DFT results

At the r2SCAN+D3(BJ) level, orthorhombic SiS₂ ([100] axis strained by +3%, remaining dimensions unchanged) shows a wavenumber of the lowest-lying optical phonon at the Brillouin zone centre (negative if imaginary) of 70.50 cm^-1.
According to DFT-HSE06, MgCd₃S₃Se (P3m1) (1 GPa) has a calculated band-gap energy of 2.0 eV.
According to DFT-HSE06, HfTiRu₂ (Fm3̄m) has a calculated band-gap energy of 0.0 eV.
At the DFT-HSE06 level, TiNbC (R3m) (remark: without LO-TO splitting) shows a maximum zone-center phonon frequency (no LO-TO splitting) of 681 cm^-1.
At the DFT-r2SCAN level, HfZrO₄ (Pc) (under biaxial strain of +1% in the (001) plane, other dimensions fixed) shows a strain-induced change in total energy of 3.737 meV atom⁻¹ and a mean in-plane stress σ_∥ (positive = tensile) of 5.236 GPa.
At the DFT-PBEsol level, Pb₂GeTe₂F₂ (P4̄m2) (remark: doubtful: the cell is unstable against strain in DFT) shows a c11 of 68.01 GPa, a c12 of 38.01 GPa, a c13 of 39.99 GPa, a c33 of 64.00 GPa and a c44 of -41.70 GPa.
At the DFT (LDA) level, AuAgCl₆ (P312) shows a c44 of 13.58 GPa, an isotropic Poisson ratio (VRH) of 0.377, a longitudinal wave velocity of the polycrystalline aggregate of 3.573 km/s, a polycrystalline transverse sound velocity of 1.586 km/s and a Debye temperature (elastic) of 191.7 K.
At the DFT-r2SCAN level, WAl2 (Cmcm) (at 1.5 GPa) shows a density of states within about 0.2 eV of the Fermi energy of 0.240 states/eV per atom.
According to DFT-r2SCAN, Ga₂Al₄P₃As₃ (Pmm2) has a calculated band-gap energy of 1.7 eV.
At the DFT (LDA) level, Ba₃SrNb₂O₉ (P3̄m1) shows a formation energy of -3.3 eV atom⁻¹.
According to r2SCAN+D3(BJ)-ATM, stannite Cu₂CdGeTe₄ (under uniaxial strain of +0.8% in the [001] direction) has a strain-induced change in total energy of 0.210 meV atom⁻¹ and a uniaxial normal stress (compression negative) of 0.305 GPa.
At the DFT-HSE06 level, K₅H₄F (R3̄m) ([0001]–[112̄0] shear strain: +2.4%) shows a calculated minimum vertical band gap of 4.744 eV, a strain-induced change in total energy of 0.507 meV atom⁻¹ and a shear stress of 0.308 GPa.
At the MS1 level, LiInTe₂ (P3̄m1) ([112̄0] axis strained by +1.5%, remaining dimensions unchanged) shows a strain-induced change in total energy of 0.922 meV atom⁻¹ and a uniaxial normal stress (compression negative) of 0.914 GPa.
At the DFT-r2SCAN level, CdZn₃S₃Se (R3m) ([0001]–[112̄0] shear strain: +4.5%) (remark: without LO-TO splitting) shows a maximum zone-center phonon frequency (no LO-TO splitting) of 338 cm^-1.
At the HSE06+D3(BJ) level, TiMoS₄ (R3m) (under uniaxial strain of -0.8% in the [11̄00] direction) shows a density of states within about 0.2 eV of the Fermi energy of 0.144 states/eV per atom, a strain-induced change in total energy of 0.672 meV atom⁻¹ and a uniaxial normal stress (compression negative) of -1.599 GPa.
At the DFT-r2SCAN level, Sc₂MnIr₂Sn (P3̄m1) shows a wavenumber of the lowest-lying optical phonon at the Brillouin zone centre (negative if imaginary) of 84.73 cm^-1.